DFT results

amorphous GeAsSe (atomic ratio Ge:As:Se = 20:8:72) | r2SCAN meta-GGA (remark: a learned potential made the glass) | static dielectric constant: 8.48
amorphous Al20Si19.3O44.9N15.8 | r2SCAN meta-GGA (remark: a learned potential made the glass) | static dielectric constant: 7.17
amorphous Si28.5Mg12.2O39.1N20.1 | r2SCAN+rVV10 (remark: a learned potential made the glass) | density: 2.738 g/cm³ | Young's modulus: 132 GPa | mean coordination of the cations: 4.18 | mean bond length: 1.802 Å | formation energy: -2.28 eV/atom
amorphous CoTaP (atomic ratio Co:Ta:P = 61:18:21) | r2SCAN meta-GGA (remark: a learned potential made the glass) | density: 10.42 g/cm³ | mean coordination: 11.9 | mean bond length: 2.553 Å | formation energy: -0.233 eV/atom
amorphous FeHfCo (atomic ratio Fe:Hf:Co = 68:20:12) | r2SCAN meta-GGA (remark: a learned potential made the glass) | density: 9.837 g/cm³ | mean coordination: 12.6 | mean bond length: 2.689 Å | formation energy: 0.0158 eV/atom
amorphous Al34.2Mg6.6Hf3.1O40.4N15.7 | r2SCAN with HSE06's shift (remark: a learned potential made the glass) | calculated Tauc gap: 4.32 eV | refractive index at 633 nm: 1.829
amorphous Si25B12.3O51.4N11.3 | r2SCAN meta-GGA (remark: a learned potential made the glass) | static dielectric constant: 4.25
amorphous Al28.2Si6.4Ba3.2Sr2O60.2 | r2SCAN with HSE06's shift (remark: a learned potential made the glass) | calculated Tauc gap: 5.75 eV | refractive index at 633 nm: 1.642
amorphous Hf24.8Si9.6O59N6.6 | r2SCAN+rVV10 (remark: a learned potential made the glass) | density: 7.480 g/cm³ | Young's modulus: 127 GPa | mean coordination of the cations: 5.57 | mean bond length: 2.017 Å | formation energy: -3.27 eV/atom
amorphous GeSiSe (atomic ratio Ge:Si:Se = 36:16:48) | r2SCAN+D3 (remark: a learned potential made the glass) | formation energy: -0.152 eV/atom
amorphous GeTe (atomic ratio Ge:Te = 24:76) | HSE06 hybrid DFT (remark: a learned potential made the glass) | calculated gap without tail states: 1.26 eV
amorphous GaSbTeSe (atomic ratio Ga:Sb:Te:Se = 15:33:44:8) | r2SCAN+rVV10 (remark: a learned potential made the glass) | density: 5.616 g/cm³ | Young's modulus: 24.2 GPa | mean coordination: 2.89 | mean bond length: 2.764 Å | formation energy: -0.124 eV/atom
amorphous Y39.8Al5.4O28.5N26.3 | r2SCAN meta-GGA (remark: a learned potential made the glass) | static dielectric constant: 20.1
amorphous Si25.2Al11.3O55.9N7.6 | HSE06 hybrid DFT (remark: a learned potential made the glass) | calculated gap with tail states: 4.95 eV
amorphous Si26.3Ge7O66.7 | r2SCAN meta-GGA (remark: a learned potential made the glass) | static dielectric constant: 4.20
amorphous Si58C37H5 at 2.605 g/cm³ | r2SCAN+rVV10 (remark: a learned potential made the glass) | Young's modulus: 203 GPa | mean bond length: 2.013 Å | formation energy: 0.200 eV/atom | pressure: -4.8 GPa
amorphous AsSbSe (atomic ratio As:Sb:Se = 42:6:52) | r2SCAN meta-GGA (remark: a learned potential made the glass) | static dielectric constant: 11.7
amorphous Al50Si50 oxynitride with 45% N | r2SCAN meta-GGA (remark: a learned potential made the glass) | static dielectric constant: 8.42
amorphous Si19.1Mg10.3Al8.8O61.8 | r2SCAN+rVV10 (remark: a learned potential made the glass) | density: 2.690 g/cm³ | Young's modulus: 93.3 GPa | mean coordination of the cations: 4.28 | mean bond length: 1.791 Å | formation energy: -3.02 eV/atom
amorphous Si22.2Na15.6Li6.7O55.6 | r2SCAN+rVV10 (remark: a learned potential made the glass) | density: 2.347 g/cm³ | Young's modulus: 51.6 GPa | mean coordination of the cations: 4.33 | mean bond length: 1.992 Å | formation energy: -2.71 eV/atom
amorphous Hf20Ba13.2Zr4.5O62.3 | r2SCAN+rVV10 (remark: a learned potential made the glass) | density: 7.136 g/cm³ | Young's modulus: 78.1 GPa | mean coordination of the cations: 6.35 | mean bond length: 2.361 Å | formation energy: -3.57 eV/atom
amorphous Sn22Ga9.2Zn5.5O63.3 | r2SCAN meta-GGA (remark: a learned potential made the glass) | static dielectric constant: 14.2
amorphous GeTeSe (atomic ratio Ge:Te:Se = 19:47:34) | r2SCAN+rVV10 (remark: a learned potential made the glass) | density: 5.018 g/cm³ | Young's modulus: 18.5 GPa | mean coordination: 2.46 | mean bond length: 2.570 Å | formation energy: -0.0324 eV/atom
amorphous Ge32Te68 | r2SCAN with HSE06's shift (remark: a learned potential made the glass) | refractive index at 1550 nm: 4.723